Calculated properties

| Formula | Space group | Method | Result |
|---|---|---|---|
| Mg16InAl12 | I-43m | r2SCAN | orbital-resolved DOS at E_F for In 5s (eV⁻¹ per In atom) 0.092; orbital-resolved DOS at E_F for In 5p (eV⁻¹ per In atom) 0.31; orbital-resolved DOS at E_F for Al 3p (eV⁻¹ per Al atom) 0.28 |
| Y4Sb2PSe | P2/m | r2SCAN+rVV10 | bare conduction-electron plasma energy E_p 3.64 eV; lowest bare plasma energy over all polarisations 3.59 eV; ħω of the lowest plasmon 0.95 eV; spectral width of the transmission window above the plasmon 0.00 eV; total solar absorptance of an opaque surface 63 %; visible transmittance T_vis at a film thickness of 10 nm 44 % |
| Th(BH4)3 | Fm-3c | r2SCAN | theoretical SOC-corrected band gap 0.00 eV |
| Y6CO2N2 | C2/m | r2SCAN | elastic stiffness constant C44 97.7 GPa; elastic stiffness constant C55 86.4 GPa; elastic stiffness constant C66 93.5 GPa; elastic stiffness constant C15 6.9 GPa; elastic stiffness constant C25 0.0 GPa; elastic stiffness constant C35 1.6 GPa |
| KBi3O4Cl2 | Amm2 | r2SCAN | volume 20 Å³ per atom |
| MnInCr4S8 | F-43m | r2SCAN | interband imaginary permittivity ε″ at 0.5 eV 2.3; interband imaginary permittivity ε″ at 0.75 eV 3.0; interband imaginary permittivity ε″ at 1 eV 4.0; interband imaginary permittivity ε″ at 1.25 eV 0.59; interband imaginary permittivity ε″ at 1.5 eV 0.65; interband imaginary permittivity ε″ at 2 eV 2.9 |
| K3Mg2F7 | I4/mmm | r2SCAN | in-plane electron effective mass m*_ab 0.57 mₑ; effective mass of electrons along the crystallographic c axis 0.79 mₑ |
| Ta4NiPt | P4/mcc | r2SCAN | Ta-site V_zz -6.69 ×10²¹ V/m²; EFG asymmetry parameter η at the Ta site 0.82; magnitude of the Ta quadrupole coupling constant 512 MHz; highest zero-field quadrupole resonance frequency of the Ta nuclei 102 MHz; Ni-site V_zz 6.60 ×10²¹ V/m²; EFG asymmetry parameter η at the Ni site 0.00 |
| AgBi2CuO2S2 | P-4m2 | r2SCAN shifted to the HSE06 gap with spin–orbit coupling | theoretical E_onset − E_g 0.32 eV; photon energy hν at the 10 per micron onset of direct absorption 2.09 eV; direct contribution to the absorption coefficient at 589 nm 11 per μm; ideal solar conversion efficiency of a 0.5 micron thick PV cell without phonon-assisted absorption 23.2 % |
| Ti4Ru5In | P4/mmm | r2SCAN | In-site V_zz -3.27 ×10²¹ V/m²; EFG asymmetry parameter η at the In site 0.00; magnitude of the In quadrupole coupling constant 60.9 MHz; highest zero-field quadrupole resonance frequency of the In nuclei 10.2 MHz |
| US2O9 | P-1 | r2SCAN | B/G 1.85; longitudinal sound velocity 3.40 km s⁻¹; transverse elastic wave velocity v_t 1.91 km s⁻¹; mean sound velocity v_m 2.12 km s⁻¹; Debye temperature 260 K; theoretical minimum κ_L 0.68 W m⁻¹ K⁻¹ |
| CoNi9Zn2 | P4/mmm | r2SCAN | interband imaginary permittivity ε″ at 3 eV 10; interband imaginary permittivity ε″ at 5 eV 5.5 |